First-principles data

H_i in amorphous InGaZnO4 generated with a cooling rate of 270 K/ps, 168-atom supercell, sample 6 by DD-PBE0 (remark: a learned potential made the glass; the activation energy is too high, to judge by measurements) -> E_m (long-range, from the deepest site), q = +1 1.40 eV